Simulation summary

orthorhombic B2KO6Ta in Pmn21, no. 31; r²SCAN; number of 3p electrons per potassium atom in filled states: 6.0; centre of gravity of the occupied K 3p states with respect to the top of the valence band: -11.61 eV; number of 5d electrons per tantalum atom in filled states: 2.4; centre of gravity of the occupied Ta 5d states with respect to the top of the valence band: -3.66 eV; number of 2p electrons per boron atom in filled states: 1.0; centre of gravity of the occupied B 2p states with respect to the top of the valence band: -4.62 eV